* Ni₃Ga₂Al (No. 164): DFT-LDA (remark: doubtful: it includes the strain energy of another functional's geometry) enthalpy of formation -0.50 eV per atom
* Ni₈In₃AuZn₄ (No. 71): GGA-PBEsol enthalpy of formation -0.17 eV per atom